Task: estimate the PBEsol ΔSCF on r2SCAN+rVV10 geometries result for a surface Hf atom (bonded to 6 O, and to O of the adsorbate; 1.8 Å below the adsorbate-free surface's top heavy atom) beside the adsorbed product of the step O-MoF5* + H2O → O-MoF4(OH)* + HF (earlier: MoF6 binds at O-H and loses F as HF) on hydroxylated (-111) surface of monoclinic HfO2 with 2.3 terminal and 2.3 bridging OH groups per nm² (coverage 0.76 per nm²) (remark: its lab check passed, but had no case like this; its calibration, in a metal, may not carry over; the product may have lower forms; less sure for a transition metal in a compound).
Answer: EB(Hf 4f7/2) (adsorbate-free surface E_vac = 0, calibrated to one experimental line) 21.12 eV